First-principles data

Task: estimate the HSE06 result for an indium-on-phosphorus antisite in zinc-blende InP (charge -1, spin 1/2, about Cs symmetry, nucleus: In with 3 P at 2.58 Å and 1 In at 2.63 Å, 2.63 Å from the atom with the most spin) (remark: the isotropic part lacks core polarization).
Answer: principal ¹¹⁵In hyperfine value (smallest in size) -122 MHz, principal ¹¹⁵In hyperfine value (middle in size) -123 MHz and principal ¹¹⁵In hyperfine value (largest in size) -126 MHz

Task: estimate the HSE06 result for the complex formed by a titanium substitutional on indium and a carbon substitutional on oxygen in bixbyite In2O3 (Ia-3) (charge +2, spin 1/2, on the In site with 6 O at a mean 2.19 Å, about C1 symmetry, nucleus: In with 5 O at 2.09 to 2.18 Å, 3.5 Å from the atom with the most spin) (remark: the isotropic part lacks core polarization).
Answer: principal ¹¹⁵In hyperfine value (smallest in size) 12.3 MHz, principal ¹¹⁵In hyperfine value (middle in size) 12.8 MHz and principal ¹¹⁵In hyperfine value (largest in size) 21.0 MHz